Calculated properties

According to HSE, a neutral germanium vacancy in GeSi2N4 in Imma (56-atom supercell) has a calculated widest gap in the density of states around EF of 1.293 eV, a net spin magnetic moment per cell of 4 μ_B and a highest spin magnetic moment among all atomic sites of 0.531 μ_B.

According to r²SCAN, a (001)-oriented AlSc2N3 surface in I4/mmm (19.6 Å slab) has a conduction band minimum below the vacuum level of 2.62 eV.